{"compound": "Nb3Ni", "space_group": "Pm-3n", "system": "Cu substituting for Ni, 1 in 8", "method": "r2SCAN", "density of states within about 0.4 eV of the Fermi level [states/eV per atom]": 1.093}
{"compound": "rhombohedral AlGa2AgSc4", "space_group": "R-3m", "system": "neutral vacancy on the Ag sublattice (V_Ag), 32-atom cell", "method": "PBEsol", "density of states within about 0.4 eV of the Fermi level [states/eV per atom]": 0.748}
{"compound": "tetragonal ZnNi4Ca2P3", "space_group": "P-4m2", "method": "HSE12s", "density of states within about 0.4 eV of the Fermi level [states/eV per atom]": 0.343}
{"compound": "Sc3Rh2PdGa3", "space_group": "P31m", "system": "neutral Ga vacancy, 27-atom cell", "method": "PBEsol", "density of states within about 0.4 eV of the Fermi level [states/eV per atom]": 0.636}